| compound | method | remark | ΔE for moving the solute from its most stable bulk Cu site to the segregation site (negative = downhill) [eV] |
|---|---|---|---|
| grain boundary diffusion of Ti along the Σ5 (210)[001] symmetric tilt grain boundary in fcc Cu | r2SCAN meta-GGA | this method missed its lab check | -0.39 |